crystal  symmetry  case  theory  calculated min. direct gap [eV]
MgCdZnS3  P6_3mc  (10-10) surface, 10.3 Å film  hybrid DFT (HSE06)  0.999
Pb5HgTe6  C2/m  (010) surface, 13.5 Å film  HISS  1.530
Cu4ZrS4  I-42m  (001) surface, 16.0 Å film  hybrid DFT (HSE06)  2.696
CaZnAs  C2/m  -  hybrid DFT (HSE06)  1.208
ordered Sn0.25Ge0.75  Pmm2  (110) surface, 10.6 Å film, hydrogen-capped  HSE12s  1.488
Sc2GeTe4  I-4m2  (100) surface, 8.7 Å film  HSEsol  1.147
ordered ZrSnS3.5Se0.5  Pm  -  HSE12  1.210
MgTiN2  R-3m  (11-20) surface, 4.5 Å film  hybrid DFT (HSE06)  1.148